Calculated properties

Compound & System & Method & Remark & +3/+1 transition level above the VBM of bixbyite In₂O₃ [eV] \\
\hline
complex of one oxygen vacancy and one added hydrogen atom near the boundary between an amorphous Al₂O₃ film and bixbyite-phase In₂O₃(001) & 1.2 Å into the a-Al₂O₃ from interface 1 & TASK & one site in one model; the passivant doesn't stay bonded at the defect; includes a wider rearrangement of the stack; its depth differs with its charge; the same calculation in HSE06 missed its lab check & 2.11 \\